Crystal & Functional & Shortest bond from adsorbate O to surface Rh [Å] & Shortest bond from adsorbate C to surface Rh [Å] & O-C bond length within the adsorbate [Å] & Longest C-C bond length within the adsorbate [Å] \\
\hline
C(CHCHO)CHCHCHCH ring adsorbed on Rh(100) & rev-vdW-DF2 & 2.02 & 2.12 & 1.33 & 1.48 \\